compound  case  theory  Bader charge of Ga (average) [e]  Bader charge of Ca (average) [e]  Bader charge of Sn (average) [e]  Bader charge of N (average) [e]
layered hexagonal (held flat) GaN with Ca on 16.7% of the cation sites and Sn on 16.7% of the cation sites  stress-free, one quasi-random Ga32Ca8Sn8N48 cell  r²SCAN+rVV10  1.65  1.44  2.08  -1.69